| Compound | Space group | Theory | Remark | Energy gain of the FM state over the most stable alternative spin configuration [meV per magnetic atom] |
|---|---|---|---|---|
| LiAgCoF6 | Pc | r2SCAN | - | -11 |
| Ra2NdFeO5 | P21/c, no. 14 | r2SCAN+U | 4f moments left out | -2 |
| LiCuO2 | R-3m, no. 166 | r2SCAN | - | -12 |
| Cr2VWO8 | Imm2, no. 44 | r2SCAN+U | - | 10 |
| K2ZrIrO6 | Fm-3m, no. 225 | r2SCAN | - | -144 |
| Mn3Cu3GeAs2 | P-62m | r2SCAN | - | -150 |
| Mn2Ge | P-62m | r2SCAN | - | 58 |
| BaCr2F7 | C2, no. 5 | r2SCAN | - | 2 |
| Tc2MnB3 | Cmcm, no. 63 | r2SCAN | - | -4.8 |
| SrAcMnFeO6 | F-43m, no. 216 | r2SCAN+U | - | 10 |
| CoFeO2(OH)2 | P21/c | r2SCAN+U | - | -105.1 |
| UPt2GaSi | P4/nmm, no. 129 | r2SCAN | - | -16 |
| CoZn3 | Pm-3m, no. 221 | r2SCAN | - | -9 |
| CsMgFeSe3 | Cmcm, no. 63 | r2SCAN+rVV10 | - | -220 |
| Cs2CrO3 | Cmcm, no. 63 | r2SCAN+U | - | -79.4 |
| Fe2V4O13 | P2/m | r2SCAN+U | - | -176 |
| cobalt tetrafluoride | Fdd2, no. 43 | r2SCAN+U | - | -6 |
| Ba4MnO5 | P-1, no. 2 | r2SCAN+U | - | -105 |
| RbCrI3 | P-1, no. 2 | r2SCAN+rVV10 | - | -3 |
| ferric arsenate | I41md, no. 109 | r2SCAN+U | - | -91 |
| RbCoMn3O8 | Cm, no. 8 | r2SCAN+rVV10 | - | -20 |
| NdRh6InB2 | Fm-3m, no. 225 | r2SCAN | 4f moments left out; the magnetic order is undecided | 2 |
| chromium(III) arsenate | Cmmm, no. 65 | r2SCAN+U | - | -44 |
| ScCo5 | F-43m, no. 216 | r2SCAN | - | 141 |